{"compound": "Ba2SrSiO5", "space_group": "I4/mcm", "method": "HSE06", "remark": "doubtful: it includes the strain energy of another functional's geometry", "E_mix (ref. Ba3SiO5 and Sr3SiO5, both I4/mcm) [meV atom⁻¹]": 56.99}
{"compound": "BaSr2SiO5", "space_group": "Fmmm", "method": "rigid-ion Morse (force field)", "remark": "doubtful: the cell and its end members may not have kept one structure", "E_mix (ref. Ba3SiO5 and Sr3SiO5, both I4/mcm) [meV atom⁻¹]": 35.56}